| Crystal | Symmetry | Theory | Formation enthalpy [eV per atom] |
|---|---|---|---|
| ZnSc₂Se₄ | Fd3̄m | PET-MAD-S 1.6 (machine-learned potential) | -1.65 |
| Sc₂AlNbO₇ | Cm | PBEsol | -3.19 |